| Formula | Space group | Case | Theory | Cell volume per atom [Å³/atom] |
|---|---|---|---|---|
| TiW | P2_1/m | biaxial ε_∥ = +1%, (001) plane | PET-MAD-S 1.6 (machine-learned potential) | 16.3 |